Calculations on B2 LuIr [Pm-3m, cubic] (ε_biax = +1% in the (001) plane) with r2SCAN yield a crystallographic density Dx of 16.14 g/cm3, a nearest-neighbor distance averaged over all atoms of 2.906 Å, a shortest Ir nearest-neighbour distance of 2.906 Å, a longest Ir bond length in the first coordination shell of 2.906 Å and a (001) out-of-plane strain of -0.800 %. Calculations on ordered Hf0.5Zr0.5O2 [Cmmm, orthorhombic] with PBEsol yield a crystallographic density Dx of 7.332 g/cm3, a nearest-neighbor distance averaged over all atoms of 2.087 Å, a unit-cell parameter a of 6.839 Å, a b-axis lattice constant of 6.854 Å, a unit-cell edge length c of 3.225 Å and a minimum distance from Zr to any other atom of 2.094 Å. Calculations on NaPb [P4/mmm, tetragonal] with PBEsol yield a crystallographic density Dx of 6.989 g/cm3, a nearest-neighbor distance averaged over all atoms of 3.320 Å, a unit-cell parameter a of 3.320 Å, a unit-cell edge length c of 4.961 Å and an average Pb-site bond length (12 nearest neighbors) of 3.384 Å. With PBE, we obtain for TaSbS5 [I4mm, tetragonal] a crystallographic density Dx of 3.175 g/cm3, a nearest-neighbor distance averaged over all atoms of 2.359 Å, a unit-cell parameter a of 6.721 Å, a unit-cell edge length c of 10.72 Å and an average S-site bond length (2 nearest neighbors) of 2.490 Å. With r2SCAN, we obtain for BaMgF2I2 [Cm] a crystallographic density Dx of 4.521 g/cm3, a nearest-neighbor distance averaged over all atoms of 2.414 Å, a unit-cell parameter a of 22.31 Å, a b-axis lattice constant of 4.112 Å, a unit-cell edge length c of 7.651 Å and a lattice angle β of the conventional cell of 108.3 °. With PBEsol, we obtain for Ga3As2Sb [P3m1] (remark: doubtful) a crystallographic density Dx of 5.354 g/cm3. Calculations on Ga3AlP4 [P3m1] with PBEsol yield a crystallographic density Dx of 3.703 g/cm3, a nearest-neighbor distance averaged over all atoms of 2.355 Å, a unit-cell parameter a of 3.839 Å, a unit-cell edge length c of 25.30 Å and an average P-site bond length (4 nearest neighbors) of 2.358 Å. With PBE+D3(BJ), we obtain for SnPtTe4 [P-3m1, trigonal] a crystallographic density Dx of 8.428 g/cm3, a nearest-neighbor distance averaged over all atoms of 2.856 Å, a unit-cell parameter a of 4.117 Å, a unit-cell edge length c of 11.06 Å and an average Te-site bond length (3 nearest neighbors) of 2.856 Å. With PBE, we obtain for NiCu4Al7 [Pmmm, orthorhombic] a crystallographic density Dx of 4.423 g/cm3, a nearest-neighbor distance averaged over all atoms of 2.516 Å, a unit-cell parameter a of 4.203 Å, a b-axis lattice constant of 5.162 Å, a unit-cell edge length c of 8.681 Å and an average Ni-site bond length (10 nearest neighbors) of 2.529 Å. As measured, NiCu4Al7 (R-3m) has a density of 5.48 g/cm³. Calculations on ordered W0.25Mo0.75O2 [P-6m2, hexagonal] with rev-vdW-DF2 yield a crystallographic density Dx of 7.229 g/cm3, a nearest-neighbor distance averaged over all atoms of 2.040 Å, a unit-cell parameter a of 2.821 Å, a unit-cell edge length c of 19.99 Å and an average O-site bond length (3 nearest neighbors) of 2.040 Å. With PBE+D3(BJ), we obtain for antimony sulfide [C2/m, monoclinic] a crystallographic density Dx of 4.736 g/cm3, a nearest-neighbor distance averaged over all atoms of 2.514 Å, a unit-cell parameter a of 14.01 Å, a b-axis lattice constant of 3.797 Å, a unit-cell edge length c of 9.003 Å and a lattice angle β of the conventional cell of 95.66 °. In experiments on Sb2S3 (Pnma), the density is 4.64 g/cm³ (288 to 298 K). With PBEsol, we obtain for Pr2TiCoO6 [Fm-3m] a crystallographic density Dx of 7.336 g/cm3, a nearest-neighbor distance averaged over all atoms of 2.045 Å, a unit-cell parameter a of 7.599 Å and an average Pr-site bond length (12 nearest neighbors) of 2.687 Å. Calculations on Ga3N2Sb [P3m1] with PBEsol yield a crystallographic density Dx of 6.189 g/cm3, a nearest-neighbor distance averaged over all atoms of 2.077 Å, a unit-cell parameter a of 3.155 Å, a unit-cell edge length c of 22.34 Å and an average Sb-site bond length (4 nearest neighbors) of 3.047 Å. With PBE, we obtain for Al7PAs6 [R3m] a crystallographic density Dx of 3.436 g/cm3, a nearest-neighbor distance averaged over all atoms of 2.457 Å, a unit-cell parameter a of 4.028 Å, a unit-cell edge length c of 69.06 Å and an average Al-site bond length (4 nearest neighbors) of 2.467 Å. With PBEsol, we obtain for RuCoNiGe6 [P3m1, trigonal] a crystallographic density Dx of 7.814 g/cm3, a nearest-neighbor distance averaged over all atoms of 2.434 Å, a unit-cell parameter a of 4.015 Å, a unit-cell edge length c of 9.963 Å and a mean first-shell distance at the Ge site of 2.654 Å. Calculations on CaZn2BiSb [Pmmm, orthorhombic] with PBEsol yield a crystallographic density Dx of 5.923 g/cm3, a nearest-neighbor distance averaged over all atoms of 2.704 Å, a unit-cell parameter a of 4.332 Å, a b-axis lattice constant of 5.439 Å, a unit-cell edge length c of 5.969 Å and an average Bi-site bond length (4 nearest neighbors) of 2.665 Å.